First-principles data

We ran PET-MAD-S 1.6 (machine-learned potential) on TaZn2 intermetallic (space group Fd-3m, No. 227) and found that its formation energy is -0.2 eV per atom.